Simulation summary

| compound | space group | case | functional | remark | result |
|---|---|---|---|---|---|
| SiC(CH$_{3}$)(NCH$_{3}$)$_{2}$ adsorbate on a Ni/Si-terminated NiSi(010) slab (bulk axes b < a < c) | - | - | optB88-vdW//rev-vdW-DF2 | the same calculation in rev-vdW-DF2 missed its lab check; the surface itself rearranges; a pose that displaces a surface atom is lower | E$_{form}$ using CH$_{4}$, NH$_{3}$, SiH$_{4}$ and H$_{2}$ gases as references 2.81 eV |
| Ta$_{45}$C$_{30}$N$_{25}$ with an amorphous structure | - | melt-quenched, frozen ions | r2SCAN + Kubo-Greenwood on PBEsol geometries | this method missed its lab check on glasses; the true value may be far higher, owing to localization; some light atoms bonded to each other; a learned potential made the glass | residual resistivity 307 μΩ-cm |
| Si(100)-(2×1), with one H on each dimer atom | - | reaction Si-H* + InEt3 → Si-InEt2* + C2H6 (ligand exchange on a hydrogen-ended surface), 1.18 nm² cell | HSE06-D3(BJ)//r2SCAN+rVV10 | not checked against measurements | adsorption energy prior to reaction (negative values indicate binding) -0.83 eV; reaction energy from separated reactants to separated products -1.51 eV; energy of reaction ΔE$_{r}$ at the most favourable site studied (reactants and products both separated) -1.64 eV; ΔE (separated reactants → adsorbed products, before desorption) -1.86 eV; energy cost of releasing the product molecule from the surface into the gas phase 0.34 eV |
| C dangling bond with three Si back bonds near the interface of SiO$_{2}$ on 4H-SiC{0001} polar faces | - | 0.8 Å into the 4H-SiC from interface 2, the C face, (000-1), of 4H-SiC against SiO2, total charge +1, reaction: C-H → bare C + H in a nearby bond | r2SCAN | one path at one site in one model; the products have a lower arrangement; the same calculation in HSE06 missed its lab check | activation energy of the reverse reaction 0.58 eV |
| amorphous indium gallium zinc oxide with an atomic ratio of In:Ga:Zn = 3:1:2 | - | In atom (neighbours O at 2.13, 2.16, 2.16, 2.24, 2.27 and 2.28 Å; nearest metal Ga at 2.94 Å; 1.95 Å from the defect) at an O vacancy (charge +2; the missing O was bonded to 2 In, 1 Ga and 1 Zn; nearest metals In at 1.9 Å, Ga at 2.0 Å, In at 2.6 Å, In at 2.9 Å and Zn at 3.2 Å) | LAK ΔSCF on r2SCAN geometries | not checked against measurements; a learned potential made the glass; includes a lasting rearrangement of the glass; without the cell's charged background, about 0.2 eV higher per unit of positive charge | XPS chemical shift ΔE$_{b}$ of the In 3d level relative to its mean in the defect-free film 0.24 eV |
| β-Ga$_{2}$O$_{3}$ | - | Mg$_{Ga}$-Ge$_{Ga}$ pair, charge +1, spin 1/2, on the Ga site with 4 O at a mean 1.84 Å and the Ga site with 6 O at a mean 2.00 Å, about C1 symmetry, nucleus: Ga with 4 O at 1.82 to 1.90 Å, 1.9 Å from the atom with the most spin, the lower in isotropic coupling's size of 2 such | HSE06 | the isotropic part lacks core polarization | isotropic hf interaction constant a of ⁶⁹Ga -55.7 MHz; anisotropic part (A∥ − a$_{iso}$)/2 of the ⁶⁹Ga hyperfine interaction -0.73 MHz |
| aqueous [WOCl$_{2}$(OH)(H$_{2}$O)$_{2}$]/[WCl$_{2}$(OH)$_{3}$(H$_{2}$O)]⁻ redox couple | - | - | r2SCAN-D4/SMD//B3LYP-D4 with 12 explicit outer waters | the method's mean absolute error on like measurements is 0.30 V | standard reduction potential E° versus the standard hydrogen electrode -0.96 V |
| hydrogen adatom on the Ir(111) surface precovered with 1.9 hfac per nm² | - | 1.61 nm² cell, hfac: hexafluoroacetylacetonate | RPBE//rev-vdW-DF2 | the same calculation in rev-vdW-DF2 missed its lab check on clean surfaces | reaction energy of formation from gaseous H$_{2}$ -0.31 eV |
| polar Pca2₁ phase of ZrO$_{2}$ with 6.25 cat.% La and Cl on 3.12% of anion sites | - | zero stress, single Zr$_{30}$La$_{2}$O$_{62}$Cl$_{2}$ SQS, homogeneous polarization switching via the tetragonal phase | r2SCAN+rVV10 | not checked against measurements | ferroelectric switching barrier 73.8 meV per formula unit; ΔE(reversed − initial), same dopant site occupancy 30.3 meV per formula unit; switched charge density along c divided by two (P$_{s}$) 51.0 μC cm⁻² |
| zinc-blende InP | F-43m | interstitial In, in its lowest form at each charge | DD-r2SCAN | - | (2+/+) double donor level above the valence band 0.88 eV; pressure coefficient of the (+2/+1) charge transition level with respect to the valence band edge 0 meV/GPa; pressure coefficient of the depth of the (+2/+1) charge transition level below the conduction band edge 87 meV/GPa |
| gas-phase dissociative ionization e⁻ + SeH(NEt2) → SeH + NEt2⁺ (rearranged) + 2 e⁻ | - | - | CCSD(T)//ωB97X-D3(BJ) | not checked against measurements | thermodynamic threshold (T = 0 K) 7.15 eV |
| hydroxylated (101) face of α-cristobalite SiO$_{2}$ with 4.9 OH nm⁻² present as single silanols | - | band of the antisymmetric C-H stretch of CH3 bonded to C (2 modes per cell) at the reacting site after the step O-SiMe3* + ZnEt2 → O-ZnEt* + SiMe3Et (earlier: SiMe3(NMe2) binds at O-H and loses NMe2 as HNMe2), 1.6 nm² supercell | r2SCAN+rVV10 | such values missed their lab check in r2SCAN+rVV10; the product may have lower forms | intensity-weighted average harmonic wavenumber 3073 cm-1; anharmonic frequency (Morse estimate) 2941 cm-1; harmonic wavenumber with deuterium substituted for hydrogen 2274 cm-1 |